Calculated properties

r2SCAN gives alpha-BiB3O6 (C2) a shear modulus μ of 31.7 GPa and a modulus of elasticity of 79 GPa.